DFT results

A single B-step kink (close-packed step, triangular microfacet) on (111) of aluminum (Al) (space group Fm-3m, cubic) (from the unreconstructed (13 15 7) vicinal surface, kink spacing 9.9 Å, terrace width 8.2 Å) was studied in LDA on rescaled PBEsol geometries (remark: the same calculation in r2SCAN+rVV10 missed its lab check; not converged with the slab's thickness or the k-mesh), where its kink energy equals 81 meV, its mean thermal kink spacing x_0 (independent-kink estimate, 25 °C) equals 3.7 nm, its mean thermal kink spacing x_0 (independent-kink estimate, 200 °C) equals 1.3 nm and its mean thermal kink spacing x_0 (independent-kink estimate, 400 °C) equals 0.86 nm.